First-principles data

1. CrMnAl (space group I4mm): TM E<sub>form</sub> -0.20 eV/atom
2. NbPd<sub>2</sub>Zn<sub>3</sub> (space group P4mm): HSE06 hybrid DFT E<sub>form</sub> -0.41 eV/atom
3. cadmium diarsenide (space group P-3m1): r²SCAN+rVV10 DOS within ~0.4 eV of E<sub>F</sub> 0.344 states/eV per atom
4. Fr<sub>2</sub>RbBiH<sub>6</sub> (space group Fm-3m): N12 cell volume per atom 24.3 A^3/atom